Computed values

Q: What does PET-OMAD-S (machine-learned potential) give for SnCu3CdMg (space group P63mc)?
A: The ΔHf is -0.09 eV atom⁻¹.